DFT results

compound	space group	case	method	remark	result
ZrHfMoN3	I4mm	-	MACE-MPA-0 (machine-learned potential)	-	lowest optical phonon frequency at Γ (imaginary shown as negative) 83.98 1/cm
Mg5AgIn	P4/mmm, tetragonal	-	vdW-DF-C09	without LO-TO splitting	ω_max(Γ) 279 1/cm
La2Pd5PtSi	Cm, monoclinic	-	r2SCAN meta-GGA	-	mean distance between the lanthanum site and the 15 closest atoms 3.229 angstrom
VMnCoNi	Pmmm, orthorhombic	-	DFT (PBEsol)	doubtful; without LO-TO splitting	ω_max(Γ) 300 1/cm
Ca2ScPt7P3	I-4m2	-	DFT (PBEsol)	-	heat of formation -1.1 eV/atom
CuGa4AlTe8	P-42m, tetragonal	-1.5% uniaxial strain along [001]	PET-OMat-S (machine-learned potential)	-	strain energy per atom 0.673 meV per atom; uniaxial normal stress (compression negative) -0.488 GPa
SrAu2GaAl	I-4m2, tetragonal	on the lattice of SrPt2GaAl	r2SCAN meta-GGA	-	mean density of states in a window of roughly ±0.2 eV centred on E_F 0.452 states/eV per atom
CaAsP2	P-1, triclinic	-	B1WC	-	computed lowest direct band-gap energy E_dir 1.614 eV
OsF2I2	Cmmm, orthorhombic	-	vdW-DF2	-	net magnetization 0.0 μB/atom
Cu2HgGeSe2Te2	Fmm2, orthorhombic	-	r2SCAN meta-GGA	-	lattice parameter along the a axis 8.485 angstrom; unit cell dimension b 8.519 angstrom; unit-cell parameter c 11.49 angstrom; density 6.507 g cm⁻³; avg. NN distance r_NN 2.505 angstrom
Ba2AgSbO6	I4/m	+2.4% uniaxial strain along [001], other dimensions held	HSE06 hybrid DFT	doubtful: two programs disagree under PBEsol	directionally averaged hole effective mass (harmonic mean) 2.841 m0
Sc2ZrPd	P4/mmm, tetragonal	+0.5% biaxial strain in the (001) plane	r2SCAN meta-GGA	doubtful: the average over energy may be far from the value at the Fermi level itself, and can even change the other way	mean density of states in a window of roughly ±0.2 eV centred on E_F 1.063 states/eV per atom
Hf3Ti2Se9Te	P3m1	-	DFT-LDA	doubtful: the average over energy may be far from the value at the Fermi level itself, and can even change the other way	mean density of states in a window of roughly ±0.4 eV centred on E_F 0.278 states/eV per atom
Sr2NiTaO6	Fm-3m, cubic	spins ferromagnetic	r2SCAN meta-GGA	-	volume per atom 12 Å3/atom
Ca2NiO4	I4/mmm, tetragonal	spins alternating (001) planes	DFT (PBEsol)	-	computed band gap 0.0 eV
In3GaSe3S	R3m	-	r2SCAN meta-GGA	-	m_e* 0.13 m0